Computed values

Pt on C's site in 3C-SiC in F-43m (neutral, 1e20 defects/cm³) was studied in PBEsol (partly with r2SCAN force constants) + T-matrix and Boltzmann transport (remark: the same calculation in r2SCAN missed its lab check; from a small supercell, whose images affect the defect strongly), where its κ_lat(200 K) equals 160 W/m·K, its κ_lat(400 K) equals 118 W/m·K and its κ_lat(600 K) equals 92.6 W/m·K.